DFT results

| Compound | Symmetry | Case | Method | Remark | Formation energy [eV] |
|---|---|---|---|---|---|
| TiGeO4 | Cm | neutral H interstitial (H_i), 36-atom simulation cell, with respect to the elemental phases | SevenNet-0 (machine-learned potential) | - | -0.5 |
| CdZn3SnO6 | R3m | neutral Sn-on-Zn antisite (Sn_Zn) (site 2 of 3), 33-atom simulation cell, with respect to the elemental phases | DFT (LDA) | doubtful: it includes the strain energy of another functional's geometry | -0.6 |
| ZrRu6P4 | P-6m2 | neutral vacancy on the P sublattice (V_P) (6-fold site), 33-atom simulation cell, with respect to the elemental phases | PET-OMat-S (machine-learned potential) | - | 4.0 |
| LaFe4Al8 | I4/mmm | neutral Al vacancy (10-fold site), 26-atom cell, from the pure elements | DFT-HSE06 | doubtful: it includes the strain energy of another functional's geometry | 1.9 |